Simulation summary

Q: What does ωB97X-D3(BJ) give for gaseous Sb(SiH3) (name: (silyl)antimony)?
A: The distance between the antimony and silicon atoms is 2.530 angstrom.